r2SCAN+rVV10 run on bare W(110), O atom (bonded to C, and to W of the surface) of intact adsorbed W(CO)6, coverage 0.88 per nm² (remark: partly dissociated, with a bond stretched by over 18%; at best metastable, as a reacted form is lower) finished: O–C bond length = 1.27 Å, bond length between adsorbate O and surface W = 2.14 Å, perpendicular height above the outermost heavy atom of the adsorbate-free substrate = 2.2 Å